First-principles data

At the rev-vdW-DF2 level, the reaction Ru(chd)(CO)3* → Ru(CO)3* + chd* on Ru(0001) (chd: 1,3-cyclohexadiene) (remark: this method puts whole depositions too far uphill) shows a ΔrE for separately adsorbed species of -0.57 eV.

At the optB88-vdW//rev-vdW-DF2 level, the surface reaction cyclo[C(CC)CHCHCHCH](a) → CHCHCHCHCCC(a) on the Mo(110) facet (remark: not checked against measurements) shows a ΔrE for separately adsorbed species of -0.09 eV.